Calculated properties

optB88-vdW//rev-vdW-DF2 predicts that PF₃ on Al/Ni-terminated NiAl(110) (remark: the same calculation in rev-vdW-DF2 missed its lab check) has a chemisorption or physisorption energy (negative if bound) of -1.01 eV and a reaction energy to form it from the gases HF, PH₃ and H₂ of -2.55 eV. ωB97M-V//r2SCAN+rVV10 predicts that hexafluorobutadiene adsorbed on Si(110), with one H on each top Si atom (molecularly adsorbed at 0.80 per nm²) (remark: not checked against measurements) has an E_slab+ads − E_slab − E_ads,free of -0.36 eV. optB88-vdW//rev-vdW-DF2 predicts that IrH(PF₃)₄ on Ir(111) with 5.0 preadsorbed P atoms per nm² (in-plane cell area 1.61 nm²) (remark: the same calculation in rev-vdW-DF2 missed its lab check on clean surfaces) has a chemisorption or physisorption energy (negative if bound) of -0.80 eV. HSE06-D3//r2SCAN+rVV10 predicts that acetylacetone (enol) adsorbed on hydroxylated hexagonal La2O3(0001), with 10.0 OH per nm² (coverage 0.83 per nm², intact) (remark: not checked against measurements; one of several forms of this termination; the surface is metastable, as it has a lower form; at best metastable, as a reacted form is lower in r2SCAN+rVV10; a bond of the surface opens) has an E_slab+ads − E_slab − E_ads,free of -1.33 eV. rev-vdW-DF2//r2SCAN+rVV10 predicts that CH₄ adsorbate on chlorinated P2_1/c HfO₂(1̄11), 2.3 terminal and 6.9 bridging Cl nm⁻² (molecularly adsorbed at 0.76 per nm²) (remark: not checked against measurements) has an E_slab+ads − E_slab − E_ads,free of -0.14 eV. rev-vdW-DF2 predicts that CH₃CH(CH₃)NCCHNC(CH₃)CH₃ on Co/Si-terminated CoSi(100) (remark: this method missed its lab check) has a chemisorption or physisorption energy (negative if bound) of -3.63 eV and a reaction energy to form it from the gases CH₄, NH₃ and H₂ of 6.21 eV. rev-vdW-DF2 gives SiI(CH₃)₃ adsorbed on the Mo(110) surface (remark: this method missed its lab check) a chemisorption or physisorption energy (negative if bound) of -1.13 eV and a formation energy relative to CH₄(g), SiH₄(g), HI(g) and H₂(g) of -1.34 eV. ωB97M-V//r2SCAN+rVV10 gives adsorbed ZrCl₄ on hydroxylated anatase-TiO₂(001), 4.7 terminal OH/nm² (molecularly adsorbed at 0.78 per nm²) (remark: not checked against measurements; the real surface's reconstruction is left out) an E_slab+ads − E_slab − E_ads,free of -2.03 eV. ωB97M-V//r2SCAN+rVV10 gives Cl* on clean GaP(110) (coverage of 0.80 nm⁻²) (remark: the same calculation in r2SCAN+rVV10 missed its lab check) an E_slab+ads − E_slab − E_ads,free of -2.32 eV and an adsorption energy per half Cl₂ molecule consumed, free Cl₂ as reference of -1.07 eV. HSE06-D3//r2SCAN+rVV10 gives PH₃ on a-SiO₂ with 2.1 OSiMe3 and 2.1 OH per nm² (molecularly adsorbed at 0.69 per nm²) (remark: not checked against measurements; one small patch, and a learned potential made the glass; the surface is metastable, as it has a lower form) an E_slab+ads − E_slab − E_ads,free of -0.34 eV. r2SCAN+rVV10//rev-vdW-DF2 predicts that CH₃OH on N/Ti-terminated TiN(100) (remark: the same calculation in rev-vdW-DF2 missed its lab check) has a chemisorption or physisorption energy (negative if bound) of -0.84 eV and a reaction energy to form it from the gases CH₄, H₂O and H₂ of 0.44 eV. ωB97M-V//r2SCAN+rVV10 predicts that AlMe2Cl adsorbed on β-Si3N4(10-10) with 4.5 NH2 and 4.5 NH per nm² (molecularly adsorbed at 0.76 per nm²) (remark: not checked against measurements; counts from the monomer, though the vapour can be largely dimers) has an E_slab+ads − E_slab − E_ads,free of -1.99 eV. rev-vdW-DF2//r2SCAN+rVV10 predicts that hexafluorobutadiene adsorbed on bare β-Ga2O3(010) (molecularly adsorbed at 0.73 per nm²) (remark: not checked against measurements; the surface is metastable, as it has a lower form; at best metastable, as a reacted form is lower in r2SCAN+rVV10; a bond of the surface opens) has an E_slab+ads − E_slab − E_ads,free of -2.35 eV. rev-vdW-DF2//r2SCAN+rVV10 predicts that HCl on 2×1-reconstructed Si₀.₅Ge₀.₅(100) with both atoms of each dimer capped by one H (molecularly adsorbed at 0.82 per nm²) (remark: not checked against measurements; one random arrangement of the alloy) has an E_slab+ads − E_slab − E_ads,free of -0.19 eV. ωB97M-V//r2SCAN+rVV10 gives Ti(NMe2)4 adsorbed on bare Ge(100), with buckled dimers (p(2×2)) (molecularly adsorbed at 0.78 per nm²) (remark: the same calculation in r2SCAN+rVV10 missed its lab check) an E_slab+ads − E_slab − E_ads,free of -2.35 eV. rev-vdW-DF2 predicts that CH₃CCH adsorbed on the Co(0001) surface (remark: this method missed its lab check) has a chemisorption or physisorption energy (negative if bound) of -2.81 eV and a ΔEf [CH₄(g)/H₂(g) reference] of 2.02 eV.